Calculated properties

VTiGe (P6̄2m); MACE-MPA-0 (machine-learned potential); minimum optical phonon frequency ω_min at the Γ point (imaginary modes negative): 100.8 1/cm
Ba2SrP2O6 (C2/m), on the lattice of Ba2SrB2O6; DFT (r2SCAN); minimum optical phonon frequency ω_min at the Γ point (imaginary modes negative): -554.6 1/cm
scandium(III) iodide (R3̄), (0001) plane strained biaxially by +1.5%; r²SCAN+D3(BJ); minimum optical phonon frequency ω_min at the Γ point (imaginary modes negative): 43.43 1/cm
In6GaP4As3 (R3m); SevenNet-l3i5 (machine-learned potential); minimum optical phonon frequency ω_min at the Γ point (imaginary modes negative): 29.91 1/cm
Ba₂LaTaO₆ (P2₁/c); DFT (PBEsol); minimum optical phonon frequency ω_min at the Γ point (imaginary modes negative): 33.65 1/cm; relative permittivity εr (electronic contribution, averaged over directions): 4.732; long-wavelength refractive index n∞ averaged over polarisation directions: 2.175
TiPtHg (P4/nmm), strained +2.4% in shear between [100] and [001]; DFT (r2SCAN); minimum optical phonon frequency ω_min at the Γ point (imaginary modes negative): 39.71 1/cm
Sc₃InO₆ (R3̄); r²SCAN+D3(BJ); minimum optical phonon frequency ω_min at the Γ point (imaginary modes negative): 113.2 1/cm; relative permittivity εr (electronic contribution, averaged over directions): 4.198; long-wavelength refractive index n∞ averaged over polarisation directions: 2.049; Δn (ne − no): -0.004
SnMoS₂Se₂ (P6̄m2); DFT-LDA; minimum optical phonon frequency ω_min at the Γ point (imaginary modes negative): 39.31 1/cm